r2SCAN+rVV10 predicts that monoclinic AlTiNS2 (Cm) has a volume of 15.6 Å³ per atom. r2SCAN+rVV10 predicts that rhombohedral MoCuAsS (R3m) has a volume of 16.3 Å³ per atom. DFT (r2SCAN) gives orthorhombic La3ScGe3 (Pnma) a density of 5.48 g/cm³, an energy above competing phases of 81 meV/atom, a cohesive energy of 4.81 eV/atom and a states at Fermi level of 0.07 per eV per atom. DFT (r2SCAN) predicts that tetragonal SrLa2O4 (I4/mmm) has a volume of 18.4 Å³ per atom. DFT (r2SCAN) predicts that the (121) surface of La8Ir5Cu (I-4) has a surface energy of 0.92 J/m². r2SCAN+U gives monoclinic RbVP2O7 (P2_1/c) a formation energy of -2.61 eV per atom. r2SCAN+rVV10 predicts that YBi2SbTe6 (P4/mmm) has a net magnetic moment of 0.00 μB per atom. the learned potential PET-MAD, at its own relaxed structure and not DFT's predicts that SrIn2GeO6 (P21/c) has a volume in a learned potential, at its own relaxed structure of 14.14 Å³ per atom, a formation energy in a learned potential, at its own relaxed structures of -2.122 eV per atom and an energy above rivals in a learned potential, at its own relaxed structures of 90 meV per atom.